{"formula": "CaScS2", "sg": "P63/mmc", "xc": "LDA+SOC", "density of states within about 0.2 eV of the Fermi energy [states/eV per atom]": 0.441}